- orthorhombic KNaTe (Pnma, No. 62): r²SCAN+rVV10, quasi-harmonic to first order average linear CTE at 300 K (r2SCAN) 27.0 ppm/K, Grüneisen γ (300 K, r²SCAN) 1.30, r2SCAN thermal pressure coefficient at 300 K 1.58 MPa/K